{"formula": "hydroxylated monoclinic HfO2 (-111) facet with 2.3 terminal OH and 2.3 μ-OH groups per nm²", "case": "surface Hf atom (bonded to 6 O, and to F of the adsorbate; 1.8 Å below the adsorbate-free surface's top heavy atom; one of 2 alike) beside intact adsorbed TiF4, coverage 0.76 per nm²", "xc": "PBEsol ΔSCF on r2SCAN+rVV10 geometries", "remark": "its lab check passed, but had no case like this; its calibration, in a metal, may not carry over; less sure for a transition metal in a compound", "Hf 4f7/2 binding energy (referenced to the vacuum level of the adsorbate-free surface, calibrated to one measured line) [eV]": 21.16}